{"compound": "volume diffusion of niobium in rhodium", "method": "PBEsol", "remark": "the same calculation in r2SCAN missed its lab check", "relative energy of substitutional Nb, referenced to the most stable Nb state there [eV]": 0.00, "excess energy of the Nb_Rh–V_Rh defect complex over the most favorable Nb state there [eV]": 1.94}
{"compound": "Nb diffusion along the Σ17 (530)[001] symmetric tilt grain boundary in bcc Mo", "method": "PBEsol", "remark": "the same calculation in r2SCAN missed its lab check", "relative energy of substitutional Nb, referenced to the most stable Nb state there [eV]": 0.00, "excess energy of the Nb_Mo–V_Mo defect complex over the most favorable Nb state there [eV]": 1.30, "E(Nb interstitial or interstitialcy) − E(most stable Nb state there) [eV]": 1.63}